First-principles data

Q: What does B3LYP-D4/C-PCM give for the fifth transition state in the aqueous cleavage of the Si-Ge bond of SiF3-Ge(SiH3)3 (a cluster model of SiGe) by OH⁻ (3 further explicit waters, etchant at 1 mol/L, associative path; at this point: H transfer)?
A: The Si-Ge bond distance (bond to the leaving group) is 4.816 Å and the magnitude of the imaginary vibrational frequency is 1200 cm⁻¹.

Task: estimate the B3LYP-D4/C-PCM result for the second reaction intermediate (IM2) in the aqueous-phase Si–Ge scission of the SiGe model cluster Si(GeH$_{3}$)(SiH$_{3}$)(OH)-GeH$_{3}$ by HF (3 further explicit waters, etchant at 1 mol/L, associative path; at this point: with the bond broken and a new group on the center).
Answer: Si-Ge bond distance (bond to the leaving group) 4.220 Å, Si–F bond distance (new bond) 1.643 Å and ∠(new ligand–central atom–leaving group) 109 °